Simulation summary

Q: What does DFT (r2SCAN) give for an O atom (bonded to 2 In and 1 Ga; 2.85 Å from the defect) at an O vacancy holding one H (charge +1; as H on metal; the missing O was bonded to 1 In, 1 Ga and 1 Zn; nearest metals Ga at 2.0 Å, Zn at 2.0 Å, In at 2.2 Å, In at 3.2 Å and In at 3.3 Å) in amorphous In-Ga-Zn oxide (In:Ga:Zn = 4:2:3) (remark: not checked against measurements; a learned potential made the glass; includes a lasting rearrangement of the glass; without the cell's charged background, about 0.2 eV higher per unit of positive charge; with the core hole its sign may differ)?
A: The initial-state ΔBE(O 1s) vs. the O mean in the defect-free film is 0.02 eV and the initial-state ΔBE(O 1s) vs. the same atom without the defect is -0.05 eV.

Q: What does DFT (r2SCAN) give for an O atom (bonded to 3 In and 1 Zn; 2.78 Å from the defect) at an O vacancy holding two H (charge 0; as two H on metals; the missing O was bonded to 1 In, 1 Ga and 1 Zn; nearest metals Zn at 2.1 Å, In at 2.1 Å, Zn at 2.7 Å, Ga at 3.0 Å and Ga at 3.1 Å) in a-InGaZnO4 (cooling rate 3 K/ps) (remark: not checked against measurements; a learned potential made the glass; with the core hole its sign may differ)?
A: The initial-state ΔBE(O 1s) vs. the O mean in the defect-free film is -0.10 eV and the initial-state ΔBE(O 1s) vs. the same atom without the defect is 0.20 eV.

Q: What does DFT (r2SCAN) give for an O atom (bonded to 3 In and 1 Zn; 3.45 Å from the defect) at an O vacancy holding one H (charge +1; as H on metal; the missing O was bonded to 2 In and 2 Zn; nearest metals Zn at 2.0 Å, In at 2.1 Å, In at 2.4 Å, Zn at 2.6 Å and Zn at 3.1 Å) in In-Ga-Zn oxide (amorphous, 3:1:1 metal atomic ratio) (remark: not checked against measurements; a learned potential made the glass; without the cell's charged background, about 0.2 eV higher per unit of positive charge; with the core hole its sign may differ)?
A: The initial-state ΔBE(O 1s) vs. the O mean in the defect-free film is 0.18 eV and the initial-state ΔBE(O 1s) vs. the same atom without the defect is 0.28 eV.

Q: What does DFT (r2SCAN) give for an O atom (neighbours Zn at 1.91 Å (which has 4 O), Zn at 1.94 Å (4 O), Zn at 1.97 Å (4 O), Zn at 2.01 Å (4 O)) in amorphous In-Zn oxide (In:Zn = 1:2) (defect-free, quenched sample 2) (remark: not checked against measurements; a learned potential made the glass)?
A: The initial-state ΔBE(O 1s) vs. the O mean in the defect-free film is 0.12 eV.

Q: What does DFT (r2SCAN) give for an O atom (bonded to 2 In and 2 Zn; 3.53 Å from the defect) at an O vacancy holding one H (charge -1; as H on metal; the missing O was bonded to 1 In, 1 Ga and 2 Zn; nearest metals Zn at 2.0 Å, Ga at 2.0 Å, In at 2.1 Å, Zn at 2.3 Å and Zn at 3.4 Å) in In-Ga-Zn oxide (amorphous, 1:1:2 metal atomic ratio) (remark: not checked against measurements; a learned potential made the glass; it may ionize in a larger cell; metals trap two of the electrons, and in HSE06 such forms are almost never as stable as charge +1; without the cell's charged background, about 0.2 eV higher per unit of positive charge; with the core hole its sign may differ)?
A: The initial-state ΔBE(O 1s) vs. the O mean in the defect-free film is -0.84 eV and the initial-state ΔBE(O 1s) vs. the same atom without the defect is -0.19 eV.

Task: estimate the DFT (r2SCAN) result for an O atom (bonded to 3 In; 3.47 Å from the defect) at interstitial H (charge -1; as a hydroxyl; nearest metals Zn at 2.6 Å, In at 2.8 Å, In at 2.9 Å, In at 3.1 Å and In at 3.1 Å) in In-Ga-Zn oxide (amorphous, 5:1:3 metal atomic ratio) (remark: not checked against measurements; a learned potential made the glass; metals trap two of the electrons, and in HSE06 such forms are almost never as stable as charge +1; includes a lasting rearrangement of the glass; without the cell's charged background, about 0.2 eV higher per unit of positive charge; with the core hole its sign may differ).
Answer: initial-state ΔBE(O 1s) vs. the O mean in the defect-free film -0.58 eV and initial-state ΔBE(O 1s) vs. the same atom without the defect -0.06 eV

Task: estimate the DFT (r2SCAN) result for an O atom (neighbours In at 2.13 Å (which has 5 O), In at 2.20 Å (6 O), In at 2.22 Å (5 O), In at 2.52 Å (6 O); 2.34 Å from the defect) at an O vacancy (charge +2; the missing O was bonded to 3 In and 1 Zn; nearest metals In at 2.1 Å, Zn at 2.1 Å, In at 2.3 Å, In at 2.7 Å and In at 3.3 Å) in amorphous In-Ga-Zn oxide (In:Ga:Zn = 2:1:2) (remark: not checked against measurements; a learned potential made the glass; without the cell's charged background, about 0.2 eV higher per unit of positive charge; with the core hole its sign may differ).
Answer: initial-state ΔBE(O 1s) vs. the O mean in the defect-free film -0.17 eV and initial-state ΔBE(O 1s) vs. the same atom without the defect 0.58 eV

Q: What does DFT (r2SCAN) give for an O atom (bonded to 3 Ga and 1 Zn; 3.21 Å from the defect) at an O vacancy (charge 0; the missing O was bonded to 2 Ga and 2 Zn; nearest metals Ga at 1.4 Å, Ga at 1.6 Å, Zn at 2.1 Å, Zn at 2.6 Å and Ga at 3.4 Å) in amorphous Ga-Zn-O with Ga:Zn = 2:1 (remark: not checked against measurements; a learned potential made the glass; with the core hole its sign may differ)?
A: The initial-state ΔBE(O 1s) vs. the O mean in the defect-free film is -0.18 eV and the initial-state ΔBE(O 1s) vs. the same atom without the defect is -0.25 eV.

Task: estimate the DFT (r2SCAN) result for an O atom (bonded to 3 In and 1 Ga; 2.88 Å from the defect) at an O vacancy holding one H (charge -1; as H on metal; the missing O was bonded to 3 In and 1 Zn; nearest metals In at 1.7 Å, In at 2.0 Å, In at 2.3 Å, In at 3.5 Å and In at 3.9 Å) in In-Ga-Zn oxide (amorphous, 10:1:1 metal atomic ratio) (remark: not checked against measurements; a learned potential made the glass; it may ionize in a larger cell; metals trap two of the electrons, and in HSE06 such forms are almost never as stable as charge +1; without the cell's charged background, about 0.2 eV higher per unit of positive charge; with the core hole its sign may differ).
Answer: initial-state ΔBE(O 1s) vs. the O mean in the defect-free film 0.24 eV and initial-state ΔBE(O 1s) vs. the same atom without the defect 0.07 eV

Task: estimate the DFT (r2SCAN) result for an O atom (bonded to 3 Ga; 3.62 Å from the defect) (the lower in shift of 2 such) at an O vacancy holding one H (charge -1; as H on metal; the missing O was bonded to 3 Ga; nearest metals Ga at 1.7 Å, Ga at 1.8 Å, Ga at 2.5 Å, Ga at 3.0 Å and Ga at 3.7 Å) in amorphous Ga2O3 (remark: not checked against measurements; a learned potential made the glass; metals trap two of the electrons, and in HSE06 such forms are almost never as stable as charge +1; without the cell's charged background, about 0.2 eV higher per unit of positive charge; with the core hole its sign may differ).
Answer: initial-state ΔBE(O 1s) vs. the O mean in the defect-free film -0.58 eV and initial-state ΔBE(O 1s) vs. the same atom without the defect -0.22 eV

Task: estimate the DFT (r2SCAN) result for an O atom (bonded to 1 In and 2 Zn; 3.25 Å from the defect) at an O vacancy holding one H (charge +1; as H on metal; the missing O was bonded to 2 In and 2 Zn; nearest metals Zn at 1.8 Å, In at 2.2 Å, In at 2.4 Å, Zn at 2.6 Å and Zn at 3.0 Å) in amorphous In-Zn-O with In:Zn = 1:3 (remark: not checked against measurements; a learned potential made the glass; without the cell's charged background, about 0.2 eV higher per unit of positive charge; with the core hole its sign may differ).
Answer: initial-state ΔBE(O 1s) vs. the O mean in the defect-free film -0.16 eV and initial-state ΔBE(O 1s) vs. the same atom without the defect -0.02 eV

Q: What does DFT (r2SCAN) give for an O atom (bonded to 3 In and 1 Ga; 2.73 Å from the defect) at interstitial H (charge -1; as H on metal; nearest metals In at 1.8 Å, Ga at 2.2 Å, Zn at 2.3 Å, In at 3.1 Å and In at 3.3 Å) in In-Ga-Zn oxide (amorphous, 3:1:2 metal atomic ratio) (remark: not checked against measurements; a learned potential made the glass; usually not the lowest form at this charge; without the cell's charged background, about 0.2 eV higher per unit of positive charge; with the core hole its sign may differ)?
A: The initial-state ΔBE(O 1s) vs. the O mean in the defect-free film is 0.51 eV and the initial-state ΔBE(O 1s) vs. the same atom without the defect is 0.13 eV.